a-Al₂O₃ (7.2 F/nm²), Al atom (bonded to 3 Cl, and to F of the surface) of intact adsorbed AlCl3, coverage 0.90 per nm² | r²SCAN ΔSCF on r²SCAN+rVV10 geometries (remark: not checked against measurements; one small patch, and a learned potential made the glass; the surface is metastable, as it has a lower form; a bond of the surface opens) | core-level Al 2p3/2 binding-energy shift (relative to Al bonded to 3 Cl in gaseous AlCl3) -0.91 eV | initial-state part of the Al 2p3/2 shift (relative to Al bonded to 3 Cl in gaseous AlCl3) -0.17 eV | final-state (screening) part of the Al 2p3/2 shift (relative to Al bonded to 3 Cl in gaseous AlCl3) -0.74 eV